Relaxed structures from a DFT study of these cases:
- bulk wurtzite Zn0.67Mg0.33O; ordered alloy with zigzag chains of the rarer cation, stress-free
- bulk hcp Ru; stress-free
- a shorted capacitor of wurtzite Zn0.67Mg0.33O (0001) between Ru(0001) electrodes; 8 cation planes thick, ordered alloy with zigzag chains of the rarer cation, hcp Ru strained to fit the film, abrupt single-domain model

They can include metastable forms, forms that only their symmetry keeps from distorting, and reference structures, such as a clean host or a free molecule. Many lattices were held, and may come from another functional. Learned potentials proposed many of the starting structures, and made any amorphous part.

A periodic stack of film and electrode (24 Mg, 72 O, 78 Ru and 48 Zn atoms), relaxed in r2SCAN+rVV10 with its third lattice vector free:
222
Lattice="0 9.7157 0 -8.4111 4.8578 0 -3.7401 2.5513 33.9793" pbc="T T T"
Mg -2.826 4.932 0.027
Zn -5.648 6.422 0.027
Zn -2.891 8.129 0.014
Mg -5.746 9.629 -0.003
O -8.48 8.106 1.906
O -2.834 11.295 1.89
O -8.438 11.356 1.917
O -5.606 12.926 1.931
O -8.406 14.574 1.941
O -2.813 4.871 1.979
O -5.645 6.448 1.997
O -2.846 8.107 1.98
O -5.661 9.682 1.951
Zn -0.968 1.61 2.557
Zn -3.731 3.222 2.555
Mg -6.547 4.815 2.587
Mg -0.945 4.88 2.577
Zn -3.773 6.481 2.606
Zn -6.609 8.063 2.569
Zn -0.969 8.109 2.568
Mg -3.796 9.712 2.581
Zn -6.571 11.327 2.561
O -0.965 1.599 4.523
O -3.756 3.231 4.525
O -6.58 4.835 4.542
O -0.969 4.856 4.533
O -6.587 8.086 4.536
O -0.964 8.102 4.537
O -3.798 9.712 4.537
O -6.573 11.318 4.53
O -3.765 6.461 4.567
Mg -2.831 4.842 5.17
Zn -5.645 6.466 5.161
Zn -8.455 8.086 5.163
Zn -2.839 8.097 5.162
Mg -5.661 9.697 5.172
Zn -8.444 11.337 5.164
Zn -2.836 11.322 5.163
Zn -5.628 12.934 5.161
Mg -8.439 14.565 5.174
O -2.816 4.849 7.128
O -5.641 6.464 7.131
O -8.446 8.096 7.129
O -2.836 8.099 7.131
O -5.627 9.707 7.128
O -8.442 11.323 7.13
O -2.834 11.32 7.129
O -5.635 12.952 7.128
O -8.425 14.569 7.129
Zn -0.961 1.613 7.759
Zn -3.762 3.232 7.756
Mg -6.563 4.85 7.763
Mg -0.957 4.852 7.766
Zn -3.765 6.47 7.752
Zn -6.571 8.088 7.756
Zn -0.963 8.092 7.754
Mg -3.765 9.709 7.764
Zn -6.568 11.329 7.757
O -3.778 3.23 9.723
O -6.6 4.845 9.719
O -9.383 6.455 9.727
O -3.777 6.452 9.723
O -6.583 8.089 9.724
O -9.402 9.703 9.721
O -3.798 9.702 9.72
O -6.579 11.312 9.725
O -9.386 12.947 9.721
Zn -5.652 6.463 10.349
Zn -2.85 8.084 10.344
Zn -8.456 11.322 10.346
Zn -2.848 11.319 10.347
Zn -5.653 12.944 10.345
Mg -2.852 4.838 10.363
Zn -8.456 8.086 10.35
Mg -5.657 9.696 10.366
Mg -8.46 14.554 10.363
O -2.817 4.842 12.32
O -5.648 6.451 12.318
O -8.448 8.095 12.319
O -2.841 8.088 12.311
O -5.622 9.7 12.325
O -8.449 11.312 12.312
O -2.841 11.305 12.314
O -5.646 12.953 12.311
O -8.426 14.56 12.319
Zn -3.771 3.219 12.927
Zn -9.378 6.465 12.935
Zn -3.771 6.463 12.934
Zn -6.575 8.079 12.942
Zn -6.575 11.327 12.932
Zn -9.378 12.94 12.935
Mg -6.569 4.841 12.971
Mg -9.368 9.705 12.968
Mg -3.759 9.694 12.968
O -3.779 3.22 14.887
O -6.603 4.839 14.938
O -3.778 6.444 14.898
O -9.387 6.457 14.899
O -6.581 8.085 14.912
O -9.394 9.71 14.935
O -3.779 9.687 14.934
O -6.579 11.321 14.894
O -9.385 12.943 14.895
Mg -2.864 4.826 15.527
Zn -5.64 6.467 15.541
Zn -2.832 8.046 15.548
Zn -8.455 8.068 15.538
Mg -5.661 9.71 15.519
Zn -8.44 11.345 15.549
Zn -2.842 11.332 15.535
Zn -5.637 12.927 15.54
Mg -8.481 14.556 15.548
O -2.831 4.81 17.484
O -5.618 6.45 17.51
O -2.799 8.018 17.514
O -8.444 8.077 17.508
O -5.622 9.718 17.482
O -2.84 11.335 17.5
O -8.391 11.369 17.515
O -5.603 12.945 17.504
O -8.492 14.567 17.507
Mg -9.357 9.743 18.048
Mg -3.731 9.665 18.05
Mg -6.61 4.828 18.064
Zn -6.553 8.092 18.144
Zn -3.753 3.222 18.302
Zn -3.742 6.392 18.257
Zn -9.416 6.478 18.262
Zn -6.51 11.35 18.267
Zn -9.361 12.942 18.33
Ru -2.677 2.054 20.662
Ru -3.341 4.701 20.669
Ru -5.924 5.446 20.75
Ru -8.492 6.166 20.729
Ru -3.998 7.304 20.73
Ru -9.136 8.771 20.736
Ru -4.653 9.895 20.738
Ru -7.229 10.638 20.73
Ru -9.814 11.417 20.699
Ru -5.293 12.508 20.666
Ru -7.874 13.254 20.702
Ru -10.439 14.015 20.699
Ru -6.573 8.036 20.764
Ru -3.77 3.175 22.751
Ru -4.404 5.796 22.794
Ru -6.998 6.538 22.824
Ru -9.595 7.269 22.786
Ru -5.075 8.413 22.826
Ru -7.656 9.141 22.817
Ru -10.243 9.887 22.771
Ru -3.135 10.282 22.77
Ru -5.724 11.031 22.789
Ru -8.307 11.765 22.774
Ru -10.892 12.521 22.774
Ru -6.35 13.637 22.776
Ru -8.944 14.379 22.774
Ru -3.337 4.676 24.895
Ru -5.924 5.428 24.904
Ru -8.516 6.177 24.904
Ru -11.106 6.927 24.896
Ru -3.987 7.301 24.909
Ru -6.58 8.048 24.926
Ru -9.165 8.789 24.907
Ru -4.636 9.921 24.905
Ru -7.226 10.661 24.906
Ru -9.813 11.404 24.89
Ru -5.276 12.533 24.893
Ru -7.866 13.275 24.893
Ru -10.46 14.024 24.893
Ru -6.366 13.637 27.05
Ru -3.776 3.18 27.055
Ru -4.417 5.791 27.057
Ru -7.021 6.548 27.072
Ru -9.601 7.295 27.074
Ru -5.076 8.406 27.073
Ru -7.663 9.158 27.09
Ru -10.238 9.905 27.075
Ru -3.132 10.281 27.053
Ru -5.726 11.019 27.066
Ru -8.301 11.768 27.066
Ru -10.883 12.516 27.059
Ru -8.951 14.393 27.058
Ru -3.321 4.689 29.186
Ru -5.934 5.439 29.174
Ru -8.528 6.19 29.215
Ru -11.108 6.934 29.197
Ru -3.98 7.298 29.194
Ru -6.583 8.04 29.241
Ru -4.644 9.894 29.199
Ru -7.218 10.647 29.238
Ru -9.789 11.407 29.219
Ru -5.284 12.508 29.172
Ru -7.873 13.279 29.194
Ru -10.459 14.03 29.18
Ru -9.162 8.796 29.251
Ru -6.338 13.64 31.148
Ru -3.82 3.236 31.178
Ru -4.412 5.797 31.165
Ru -7.053 6.466 31.248
Ru -5.637 10.986 31.243
Ru -10.862 12.577 31.2
Ru -9.004 14.396 31.201
Ru -11.552 15.127 31.181
Ru -9.682 7.299 31.284
Ru -5.03 8.33 31.259
Ru -7.637 9.142 31.308
Ru -10.252 9.988 31.278
Ru -8.219 11.827 31.26
O -4.683 4.114 33.211
O -7.383 5.844 33.35
O -4.781 10.744 33.333
O -10.297 13.834 33.297
O -10.24 7.325 33.397
O -4.731 7.513 33.356
O -7.541 9.06 33.422
O -10.384 10.525 33.379
O -7.643 12.237 33.361
Zn -3.853 5.802 33.919
Zn -3.772 9.132 33.921
Zn -6.586 13.838 33.902
Zn -9.273 15.431 33.937
Mg -12.136 7.404 33.97
